Simulation summary

the gas-phase ligand exchange Al(CH3CH(CH3)O)(CH3)2 + SiH3N(CH3)2 → Al(N(CH3)2)(CH3)2 + SiH3OCH(CH3)2 was studied in ωB97X-D3(BJ), where its bond length r(Al–O) (reactant 1, reacting bond) equals 1.70 Å, its Al–O Mayer bond order in the first reactant (reacting bond) equals 1.14, its net charge on the Al atom in reactant 1 by Hirshfeld partitioning equals 0.61 e, its reacting Si-N bond distance in reactant 2 equals 1.72 Å, its Mayer bond order in reactant 2 of the Si–N bond involved in the reaction equals 1.11 and its net atomic charge of Si in the second reactant from Hirshfeld analysis equals 0.34 e. the first intermediate in the aqueous cleavage of the Al-O bond of Al(OH)2(H2O)-OSi(OH)3 (a cluster model of a silicate of Al) by NH3 (3 further explicit waters, etchant at 1 mol/L, a path on which the metal first binds the new group; at this point: with the bond whole and a new group other than water on the metal) was studied in B3LYP-D4/C-PCM, where its d(Al–O) for the bond to the leaving group equals 1.734 Å, its new-bond length d(Al–N) equals 1.939 Å and its entering group–reaction centre–leaving group bond angle equals 107 °.